{"compound": "corundum (Al2O3)", "system": "substitutional Os on the Al site (Os(Al)), charge +3, spin 1, about C1 symmetry, nucleus: O with 1 Os at 1.84 Å and 3 Al at 1.94 to 2.19 Å, 1.84 Å from the atom with the most spin", "method": "PBEsol on HSE06 geometries", "a_iso(¹⁷O) [MHz]": -1.17, "axial component of the ¹⁷O hyperfine tensor, (A∥ − A_iso)/2 [MHz]": -9.65, "electric quadrupole interaction constant eQV_zz/h of O-17 [MHz]": 2.95, "atomic spin population (Voronoi partitioning) [electrons]": 0.138}
{"compound": "HfO2", "space_group": "Pca21", "system": "Si on Hf's site next to Si on Hf's site, charge -1, spin 1/2, about C1 symmetry, nucleus: O with 1 Si at 1.67 Å and 2 Hf at 2.05 to 2.24 Å, 1.67 Å from the atom with the most spin", "method": "PBEsol on HSE06 geometries", "remark": "this charge is never the stable one; the electron may be partly the host's own", "a_iso(¹⁷O) [MHz]": -42.9, "axial component of the ¹⁷O hyperfine tensor, (A∥ − A_iso)/2 [MHz]": -7.03, "atomic spin population (Voronoi partitioning) [electrons]": 0.046}